First-principles data

DFT (LDA) gives Zn/Zr co-substituted wurtzite AlN with cation-site fractions of 8.33% Zn and 8.33% Zr ((0001) film, biaxial strain ε = -3%, one quasi-random cation arrangement in an Al40Zn4Zr4N48 cell) (remark: not checked against measurements) an a lattice parameter of 3.052 Å and a lattice parameter c of 5.085 Å.

ωB97M-V//ωB97X-D3(BJ) gives the gas-phase dissociation MoMe6⁺ (in loosely held pieces) → MoMe5⁺ (rearranged) + CH3 (remark: not checked against measurements) a 0 K dissociation energy of 1.99 eV.

DFT-r2SCAN gives a Zn atom (bonded to 4 O; 3.52 Å from the defect) at an O vacancy holding one H (charge -1; as H on metal; the missing O was bonded to 3 In and 1 Zn; nearest metals Zn at 1.7 Å, In at 2.0 Å, In at 2.3 Å, In at 2.3 Å and Zn at 3.0 Å) in glassy InGaZnO4 (remark: such values missed their lab check; a learned potential made the glass; it may ionize in a larger cell; metals trap two of the electrons, and in HSE06 such forms are almost never as stable as charge +1) a ⁶⁷Zn NQCC (C_Q) of 48.1 MHz and an EFG asymmetry parameter η of 0.11.

DFT-PBEsol gives CaPtAl (Pnma) (r2SCAN structure, axes b < a < c) a G/A (ballistic) across (001) of 0.300 ×10¹⁵ S/m², a G/A (ballistic) across (100) of 0.427 ×10¹⁵ S/m², a G/A (ballistic) across (010) of 0.613 ×10¹⁵ S/m², a G/A (ballistic) across (110) of 0.592 ×10¹⁵ S/m², a G/A (ballistic) across (101) of 0.378 ×10¹⁵ S/m² and a G/A (ballistic) across (011) of 0.557 ×10¹⁵ S/m².

DFT-r2SCAN predicts that an O atom (bonded to 3 In and 1 Ga; 2.96 Å from the defect) at interstitial H (charge +1; as a hydroxyl; nearest metals In at 2.7 Å, In at 2.7 Å, In at 2.9 Å, Ga at 2.9 Å and In at 3.0 Å) in a-InGaO (In:Ga = 1:1) (remark: such values missed their lab check; a learned potential made the glass) has an electric quadrupole coupling constant C_Q of the O-17 nucleus of 1.42 MHz and an EFG asymmetry parameter η of 0.60.

scalar-relativistic ωB97M-V gives an isolated pair of neutral Mg and Ag atoms (lowest electronic state found, relative to the separate atoms) (remark: not checked against measurements) an interatomic potential energy U(r) at r = 1.1 Å of 63.08 eV, an interatomic potential energy U(r) at r = 1.2 Å of 40.21 eV, an interatomic potential energy U(r) at r = 1.3 Å of 25.93 eV, an interatomic potential energy U(r) at r = 1.4 Å of 16.89 eV, an interatomic potential energy U(r) at r = 1.5 Å of 11.07 eV and an interatomic potential energy U(r) at r = 1.6 Å of 7.229 eV.

ωB97M(2) with measured sublimation enthalpies gives the reaction Ru(C6H6)(tmm)(g) + 4 (CH3)2NNH2(g) → Ru(s) + C6H6(g) + 4 CH3NCH2(g) + 4 HCN(g) + 7 H2(g) (tmm: trimethylenemethane) (remark: the same calculation in ωB97M-V missed its lab check) an enthalpy of reaction at 298 K of 4.07 eV.

transition-state theory on optB88-vdW//r²SCAN+rVV10 predicts that the reaction MoCl5 → MoCl4* + Cl* at a full inhibitor layer of butylsilane (bound by SiH3(nBu) + H* → SiC4H11* + H2; 2.7 per nm²) on amorphous Al2O3 with 7.2 OH per nm² (1.11 nm² cell, gas at 10 Pa) (remark: not checked against measurements; an unconfirmed saddle; one patch of a glass that a learned potential made; the product can fall back, so it assumes a further step that takes 1 s; the slab has a lower form; with estimated vibrations) has a log10 of the net rate per site in s⁻¹ at 250 °C, ignoring competing reactions of -7.4, a log10 of the net rate per site in s⁻¹ at 400 °C, ignoring competing reactions of -8.9 and a log10 of the net rate per site in s⁻¹ at 550 °C, ignoring competing reactions of -9.7.

B3LYP-D4/C-PCM with no outer waters predicts that aqueous [TaCl2(OH)4]⁻ (octahedral, singlet) has an oxygen–hydrogen bond length for the most positive hydrogen of 0.970 Å, a zero-point energy of 138.4 kJ/mol and a co-ordination number of the tantalum centre of 6.

DFT-PBEsol predicts that Al randomly substituted for Li in lithium aluminide (Fd-3m) (defect-to-lattice-site ratio 6.2:100, corresponding to 12% of the lithium positions) (remark: a cell changed shape, which a film might not allow) has a closest Li···Li contact of 2.67 Å, a closest Li···Al contact of 2.65 Å and a closest Al···Al contact of 2.69 Å.

DFT-PBEsol predicts that Ti at the Σ11 (113)[1-10] symmetric tilt grain boundary in fcc Rh (1.19 solute atoms per nm²) (remark: the same calculation in r2SCAN missed its lab check) has a minimum segregation energy over all sites, relative to the most stable bulk Rh site (negative if bound) of -0.06 eV.

DFT-r2SCAN predicts that interstitial F in a stack of amorphous HfO2 between TiN(001) electrodes with 5.2 more O per nm² (8.8 Å from the electrode's outer plane at interface 1, in the amorphous HfO2, 8.6×10¹³ per cm²) (remark: one site in one model; only one void was searched; not checked against measurements) has an E^f at EF of the metal electrode, vs. F2 molecules of -3.30 eV.

harmonic transition-state theory on rev-vdW-DF2 gives the reaction Si(CH3)2(N(C(CH3)(NCH3))(CH3))* → Me-amd* + Si(CH3)2* on Ir(111) (Me-amd: N,N'-dimethylacetamidinate) (remark: this method missed its lab check on barriers) a log10(kf/s⁻¹) at 200 °C of 10.2, a log10(kf/s⁻¹) at 300 °C of 10.7, a log10(kf/s⁻¹) at 400 °C of 11.1 and a log₁₀(k_−1/s⁻¹), reverse step, per site with θ = 1 for each reacting adsorbate, T = 300 °C of 4.8.

PW6B95-D3(BJ)//ωB97X-D3(BJ) gives the product complex of the gas-phase protolysis Rh(CH2CHCHCH2)Cp + N2H4 → Rh(CH2CHCHCH2)(NH2NH) + CpH (multiplicity: singlet) (remark: not checked against measurements) a ΔH_298 with respect to the isolated reactants of 99.8 kJ/mol.

scalar-relativistic LDA gives an isolated neutral Xe–Tl atom pair (lowest electronic state found, relative to the separated-atom limit) (remark: not checked against measurements; lacks spin-orbit coupling, which matters here) an interatomic potential energy U(r) at r = 3.25 Å of -0.157 eV and an interatomic potential energy U(r) at r = 3.5 Å of -0.165 eV.

DFT-PBEsol predicts that (La, Ta):Hf0.5Zr0.5O2, antipolar orthorhombic Pbca, La/(all cations) = 6.25%, Ta/(all cations) = 6.25% (0 GPa, Hf14Zr14La2Ta2O64 quasirandom supercell, single configuration) (remark: not checked against measurements) has a pseudocubic lattice parameter, shortest axis of 5.044 Å, an intermediate axis length of the pseudocubic unit cell of 5.093 Å and a longest cell edge in the pseudocubic setting of 5.248 Å.